{"formula": "AlRhY4", "sg": "F-43m, No. 216", "case": "point defect Ag_Rh, 1 of 4 replaced", "xc": "PET-OMat-S (machine-learned potential)", "substitution energy [eV]": 1.6}
{"formula": "Mg6S8Zr", "sg": "I4/mmm, No. 139", "case": "point defect P_S (6-fold site), 1 of 16 replaced", "xc": "HSE06", "remark": "doubtful: it includes the strain energy of another functional's geometry", "substitution energy [eV]": 3.5}
{"formula": "strontium tungsten oxide (SrWO4)", "sg": "C2/c, No. 15", "case": "point defect K_Sr, 1 of 4 replaced", "xc": "MS-B86bl", "remark": "doubtful: it includes the strain energy of another functional's geometry", "substitution energy [eV]": 5.4}
{"formula": "1T-PtSe2", "sg": "P-3m1", "case": "Sn substituting for Pt, 1 in 9", "xc": "rev-vdW-DF2", "remark": "doubtful: it relaxed to a cell whose proportions differ from the given one's by over 8%", "substitution energy [eV]": 0.2}
{"formula": "iridium monoboride (IrB)", "sg": "Cmcm, No. 63", "case": "point defect Cu_Ir, 1 of 16 replaced", "xc": "HSE06", "substitution energy [eV]": 3.0}
{"formula": "rocksalt indium monoarsenide", "case": "point defect S_As, 1 of 16 replaced", "xc": "r²SCAN", "substitution energy [eV]": -1.4}
{"formula": "HfSe10Sn4", "sg": "C2/m, No. 12", "case": "point defect As_Se (site 4 of 5), 1 of 20 replaced", "xc": "HSE06+D3(BJ)", "substitution energy [eV]": 1.9}
{"formula": "Ag5Al4Cu", "sg": "Pm, No. 6", "case": "point defect Mg_Ag (site 4 of 5), 1 of 20 replaced", "xc": "HSE06", "substitution energy [eV]": 0.0}
{"formula": "AlPtRh2", "sg": "I-4m2, No. 119", "case": "point defect In_Al, 1 of 8 replaced", "xc": "PET-OMAD-S (machine-learned potential)", "substitution energy [eV]": 1.5}
{"formula": "Sc2SbBi", "sg": "P63/mmc", "case": "Ti substituting for Sc, 1 in 16", "xc": "HSE06", "remark": "doubtful: it includes the strain energy of another functional's geometry", "substitution energy [eV]": 1.7}
{"formula": "B4PuRu", "sg": "Cmmm, No. 65", "case": "point defect Sc_Pu, 1 of 4 replaced", "xc": "PET-OMat-S (machine-learned potential)", "remark": "not the ground state", "substitution energy [eV]": -0.1}
{"formula": "V5RuGa2", "sg": "P-4m2", "case": "Nb substituting for V (site 1 of 2), 1 in 20", "xc": "PBEsol", "substitution energy [eV]": 0.4}